Simulation summary

In2Al3As3P2 in R3m by DFT (r2SCAN) -> lattice parameter a 4.081 Å, cell length c 49.90 Å, density 4.135 g cm⁻³, average nearest-neighbor distance 2.437 Å, d_min(Al–first shell) 2.357 Å, maximum first-shell Al–neighbour separation r_max 2.485 Å
Na2La4Ta2S11O in P1, at 1.5 GPa by DFT (r2SCAN) -> lattice parameter a 6.436 Å, b-axis length 7.217 Å, cell length c 9.552 Å, density 4.986 g cm⁻³, average nearest-neighbor distance 2.470 Å, d_min(La–first shell) 2.476 Å
Sc6PdAuIn4 in I4/mmm by DFT (r2SCAN) (remark: doubtful: the k-mesh, or the interpolation on it, may be too coarse) -> lattice parameter a 4.734 Å, cell length c 22.71 Å
CoAuBi3 in P21/m by DFT (r2SCAN) -> lattice parameter a 7.769 Å, b-axis length 4.045 Å, cell length c 7.979 Å, density 11.83 g cm⁻³, average nearest-neighbor distance 2.730 Å, interaxial angle β in the conventional cell 98.70 °
MgZn3Cl8 in C2 by DFT (PBEsol) (remark: doubtful) -> lattice parameter a 8.031 Å, b-axis length 9.981 Å, cell length c 8.052 Å
AgBS2 in I-42d, (001) in-plane biaxial strain of -3% by DFT (r2SCAN) -> lattice parameter a 5.327 Å, cell length c 8.926 Å, density 4.794 g cm⁻³, average nearest-neighbor distance 2.081 Å, d_min(B–first shell) 1.942 Å, maximum first-shell B–neighbour separation r_max 1.942 Å
Cs2K2Cd4AsP3 in Cm by hybrid DFT (HSE06) -> lattice parameter a 23.08 Å, b-axis length 4.455 Å, cell length c 7.717 Å, density 4.270 g cm⁻³, average nearest-neighbor distance 2.946 Å, interaxial angle β in the conventional cell 109.5 °
NiAl (nickel monoaluminide) in P6/mmm by DFT (r2SCAN) -> lattice parameter a 4.893 Å, cell length c 3.978 Å, density 5.174 g cm⁻³, average nearest-neighbor distance 2.441 Å; vs expt.: NiAl (Pm-3m): density 5.86 g/cm³
SnSiTe3 in P-31m by r2SCAN+rVV10 -> lattice parameter a 7.105 Å, cell length c 7.188 Å, density 5.597 g cm⁻³, average nearest-neighbor distance 2.589 Å, mean interatomic distance between tin and its 6 nearest neighbouring atoms 3.077 Å
In3Al2AsSb4 in R3m, (10-10) in-plane biaxial strain of -2% by DFT (PBEsol) -> lattice parameter a 4.481 Å, cell length c 53.29 Å, density 5.260 g cm⁻³, average nearest-neighbor distance 2.650 Å, d_min(Al–first shell) 2.433 Å, maximum first-shell Al–neighbour separation r_max 2.701 Å
Ga3B2As5 in R3m by DFT (r2SCAN) -> lattice parameter a 3.764 Å, cell length c 46.57 Å, density 5.278 g cm⁻³, average nearest-neighbor distance 2.237 Å
Au4Al3 in I4/mmm by DFT (r2SCAN) -> lattice parameter a 3.475 Å, cell length c 19.10 Å, density 12.51 g cm⁻³, average nearest-neighbor distance 2.626 Å
In2Ga2AsSbP2 in Pm by hybrid DFT (HSE06) -> lattice parameter a 6.816 Å, b-axis length 4.171 Å, cell length c 7.218 Å, density 5.080 g cm⁻³, average nearest-neighbor distance 2.466 Å, interaxial angle β in the conventional cell 90.17 °
MgZnO2 in R3m, -3% uniaxial strain along [11-20] by DFT (r2SCAN) -> lattice parameter a 3.241 Å, cell length c 15.80 Å, density 4.319 g cm⁻³, average nearest-neighbor distance 1.960 Å, d_min(Zn–first shell) 1.971 Å, maximum first-shell Zn–neighbour separation r_max 1.980 Å
BaCu2HfS4 in I222, uniaxial [100] strain of +1.2% by DFT (r2SCAN) -> lattice parameter a 6.224 Å, b-axis length 7.472 Å, cell length c 8.305 Å, density 4.910 g cm⁻³, average nearest-neighbor distance 2.351 Å, d_min(Hf–first shell) 2.406 Å
SrPdF6 in R-3m by DFT (r2SCAN) -> lattice parameter a 7.236 Å, cell length c 6.924 Å, density 4.888 g cm⁻³, average nearest-neighbor distance 2.009 Å
ZrTi3Si4 in Pm by DFT (r2SCAN) -> lattice parameter a 5.083 Å, b-axis length 3.676 Å, cell length c 6.648 Å, density 4.642 g cm⁻³, average nearest-neighbor distance 2.506 Å, interaxial angle β in the conventional cell 90.65 °
CdZnS2 in P-4m2, 1.5 GPa by DFT (r2SCAN) -> lattice parameter a 3.925 Å, cell length c 5.680 Å, density 4.590 g cm⁻³, average nearest-neighbor distance 2.381 Å, d_min(S–first shell) 2.337 Å, maximum first-shell S–neighbour separation r_max 2.514 Å
ScInSb2Te6 in R3m by r2SCAN+rVV10 -> lattice parameter a 4.231 Å, cell length c 61.62 Å, density 6.096 g cm⁻³, average nearest-neighbor distance 2.958 Å
B4P2AsSb in P-4m2, uniaxial [001] strain of -3% by DFT (r2SCAN) -> lattice parameter a 3.390 Å, cell length c 9.316 Å, density 4.683 g cm⁻³, average nearest-neighbor distance 2.025 Å, d_min(B–first shell) 1.986 Å, maximum first-shell B–neighbour separation r_max 2.189 Å
Pd9CdIn2 in P-3m1 by DFT (r2SCAN) -> lattice parameter a 5.652 Å, cell length c 6.920 Å, density 11.27 g cm⁻³, average nearest-neighbor distance 2.812 Å
Rh2PtAl3 in P4/mmm by DFT (r2SCAN) -> lattice parameter a 3.056 Å, cell length c 8.748 Å, density 9.792 g cm⁻³, average nearest-neighbor distance 2.595 Å, mean interatomic distance between platinum and its 8 nearest neighbouring atoms 2.630 Å
NiSbO2 in C2221, +1% uniaxial strain along [100] by DFT (r2SCAN) -> lattice parameter a 5.223 Å, b-axis length 8.553 Å, cell length c 4.896 Å, density 6.451 g cm⁻³, average nearest-neighbor distance 2.019 Å, d_min(O–first shell) 2.018 Å
Sr2Au2ZnSi5 in Amm2, uniaxial [100] strain of +0.5% by DFT (r2SCAN) -> lattice parameter a 6.306 Å, b-axis length 6.189 Å, cell length c 10.13 Å, density 6.512 g cm⁻³, average nearest-neighbor distance 2.677 Å, d_min(Zn–first shell) 2.594 Å